Simulation summary

antifluorite magnesium methanide, Pd substituting for Mg (PdMg), 1 in every 32 substituted by DFT-r2SCAN → lattice parameter a 5.422 Å, average bond length at the dopant site (4 nearest neighbors) 2.464 Å, volume change per atom 0.008 %
AgHg2InS4 (space group I-42m), Al substituting for Hg (AlHg), 1 in every 8 substituted by DFT-r2SCAN → lattice parameter a 5.907 Å, lattice parameter c 11.50 Å, average bond length at the dopant site (4 nearest neighbors) 2.288 Å, volume change per atom -0.944 %
Mg2Ga (space group P31c) by DFT-PBEsol → lattice parameter a 7.753 Å, lattice parameter c 6.791 Å
Pb4Sn3Se7 (space group C2/m), Na substituting for Pb (NaPb) (site 2 of 2), 1 in every 12 substituted by DFT-r2SCAN → lattice parameter a 7.418 Å, unit cell dimension b 4.304 Å, lattice parameter c 24.86 Å, average bond length at the dopant site (6 nearest neighbors) 3.066 Å, volume change per atom -1.051 %
tungsten diphosphide (WP2) (space group C2/m), Cl substituting for P (ClP) (8-fold site), 4.17% Cl substitution by DFT-r2SCAN → lattice parameter a 8.476 Å, unit cell dimension b 3.200 Å, lattice parameter c 7.504 Å, average bond length at the dopant site (8 nearest neighbors) 2.768 Å, volume change per atom 0.804 %
BaRhCu2 (space group R-3m) by DFT-r2SCAN → lattice parameter a 4.300 Å, lattice parameter c 16.16 Å, ρ 7.069 g/cm3, average nearest-neighbor distance 2.627 Å, shortest interatomic distance 2.502 Å
Sr2Ga3 (space group Cmcm) by DFT-r2SCAN → lattice parameter a 4.784 Å, unit cell dimension b 26.98 Å, lattice parameter c 4.320 Å
Ti3VPdSi3 (space group Pm) by DFT-r2SCAN → lattice parameter a 5.137 Å, unit cell dimension b 4.288 Å, lattice parameter c 5.380 Å
ordered Sn0.1Ge0.2Si0.7 (space group Imm2) by DFT-r2SCAN → lattice parameter a 3.944 Å, unit cell dimension b 3.951 Å, lattice parameter c 28.09 Å
Mo3Ru (space group Pm-3n) by DFT-r2SCAN → lattice parameter a 4.958 Å
MgV2Ga4 (space group I4/mmm), Zr substituting for vanadium (Zr_V), 1 in every 8 substituted by DFT-r2SCAN (remark: doubtful: the cells may be in different spin or electronic states, so their differences needn't come from the stated change) → lattice parameter a 6.520 Å, lattice parameter c 5.384 Å, average bond length at the dopant site (10 nearest neighbors) 2.786 Å, volume change per atom 6.216 %
Pt4Cu3Al (space group C2/m), Au substituting for Pt (AuPt), 1 in every 16 substituted by DFT-r2SCAN → lattice parameter a 5.632 Å, unit cell dimension b 5.626 Å, lattice parameter c 7.447 Å, average bond length at the dopant site (12 nearest neighbors) 2.718 Å, volume change per atom 0.517 %
Al6N3P2As (space group Pm), Sn substituting for As (SnAs), 1 in every 4 substituted by DFT-r2SCAN → lattice parameter a 6.224 Å, unit cell dimension b 3.390 Å, lattice parameter c 8.537 Å, average bond length at the dopant site (4 nearest neighbors) 2.572 Å, volume change per atom 0.375 %
Pd2P2O7 (space group C2/c), Ga substituting for Pd (site 2 of 2), 1 in 8 by DFT-HSE06 → lattice parameter a 13.07 Å, unit cell dimension b 5.375 Å, lattice parameter c 8.211 Å, average bond length at the dopant site (4 nearest neighbors) 1.922 Å, volume change per atom -0.280 %
Pd13Au3 (space group Amm2), Li substituting for Pd (site 1 of 7), 1 in 26 by DFT-r2SCAN → lattice parameter a 7.797 Å, unit cell dimension b 7.969 Å, lattice parameter c 7.896 Å, average bond length at the dopant site (12 nearest neighbors) 2.749 Å, volume change per atom -0.549 %
La2Au3GaAl4 (space group P-4m2), Sn substituting for Al (SnAl) (site 2 of 3), 25% Sn substitution by DFT-PBEsol → lattice parameter a 4.369 Å, lattice parameter c 10.99 Å, average bond length at the dopant site (4 nearest neighbors) 2.710 Å, volume change per atom 3.784 %
chalcopyrite zinc germanium diphosphide, Rh substituting for Zn (RhZn), 25% Rh substitution by DFT-r2SCAN → lattice parameter a 5.490 Å, lattice parameter c 10.48 Å, average bond length at the dopant site (4 nearest neighbors) 2.262 Å, volume change per atom -0.748 %
Sc6P2Te3S (space group P-1), N substituting for P, 1 in 6 by DFT-r2SCAN → lattice parameter a 3.855 Å, unit cell dimension b 7.961 Å, lattice parameter c 8.849 Å, average bond length at the dopant site (6 nearest neighbors) 2.338 Å, volume change per atom -2.138 %
Ag3AsSe4 (space group P-43m), Ge substituting for As (GeAs), 1 in every 4 substituted by DFT-r2SCAN → lattice parameter a 5.931 Å, average bond length at the dopant site (4 nearest neighbors) 2.388 Å, volume change per atom -0.330 %
BSi2P (space group I-42d), Al substituting for B (AlB), 1 in every 10 substituted by DFT-r2SCAN → lattice parameter a 5.014 Å, lattice parameter c 9.990 Å, average bond length at the dopant site (4 nearest neighbors) 2.348 Å, volume change per atom 3.267 %
disodium carbonate (Na2CO3) (space group P6_3/mmc) by DFT-HSE06 → lattice parameter a 5.218 Å, lattice parameter c 6.281 Å, ρ 2.377 g/cm3, average nearest-neighbor distance 1.680 Å, average distance d_avg from Na to the 6 nearest atoms 2.478 Å [measured: a = 5.22, c = 6.75 Å (α, Na2SO4(I) type, high-temperature hexagonal phase); Na2CO3 (C2/m): density = 2.5 g/cm³ (298 K)]
TiAuIn2 (space group P4/mmm) by DFT-r2SCAN → lattice parameter a 4.326 Å, lattice parameter c 4.099 Å, ρ 10.27 g/cm3, average nearest-neighbor distance 2.980 Å, average distance d_avg from Ti to the 12 nearest atoms 3.006 Å
Li2ReI6 (space group P-31m) by r2SCAN+rVV10 (remark: not the ground state) → lattice parameter a 7.095 Å, lattice parameter c 6.781 Å, ρ 5.402 g/cm3, average nearest-neighbor distance 2.781 Å, average distance d_avg from Li to the 6 nearest atoms 2.921 Å
gunningite (H2ZnSO5) by DFT-r2SCAN → lattice parameter a 6.821 Å, unit cell dimension b 7.709 Å, lattice parameter c 7.496 Å
Mo2RuNi (space group P4/mmm) by DFT-r2SCAN → lattice parameter a 3.788 Å, lattice parameter c 3.820 Å
stannite-type Cu2ZnGeTe4, Ca substituting for Cu (CaCu), 1 in every 10 substituted by DFT-r2SCAN → lattice parameter a 6.080 Å, lattice parameter c 12.19 Å, average bond length at the dopant site (4 nearest neighbors) 2.983 Å, volume change per atom 3.361 %
HgZnSeTe (space group R3m), Cu substituting for Hg (next to 3 Se and 1 Te), 1 in 8 by DFT-r2SCAN → lattice parameter a 4.305 Å, lattice parameter c 42.30 Å, average bond length at the dopant site (4 nearest neighbors) 2.477 Å, volume change per atom -2.453 %
C11b Ti2Pd, Zr substituting for Ti (ZrTi), 1 in every 18 substituted by DFT-r2SCAN → lattice parameter a 3.117 Å, lattice parameter c 9.986 Å, average bond length at the dopant site (14 nearest neighbors) 2.985 Å, volume change per atom 1.489 %
AgCu2GaS4 (space group I-42m) by DFT-r2SCAN → lattice parameter a 5.444 Å, lattice parameter c 10.39 Å
ordered Mg0.5Zn0.5S (space group Pna2_1), O substituting for S (OS) (site 2 of 2), 1 in every 16 substituted by DFT-PBEsol → lattice parameter a 6.645 Å, unit cell dimension b 7.730 Å, lattice parameter c 6.273 Å, average bond length at the dopant site (4 nearest neighbors) 2.041 Å, volume change per atom -3.492 %
EuHg3 (space group P63/mmc) by DFT-PBEsol (remark: not the ground state) → lattice parameter a 6.693 Å, lattice parameter c 5.030 Å, ρ 12.83 g/cm3, average nearest-neighbor distance 3.149 Å, shortest interatomic distance 3.126 Å [measured: a = 6.794, c = 5.074 Å (Ni3Sn type)]
bismuth oxyselenide (Bi2O2Se) (space group I4/mmm), Ru substituting for Bi (RuBi), 3.85% Ru substitution by DFT-r2SCAN → lattice parameter a 3.886 Å, lattice parameter c 12.30 Å, average bond length at the dopant site (4 nearest neighbors) 2.326 Å, volume change per atom -0.203 %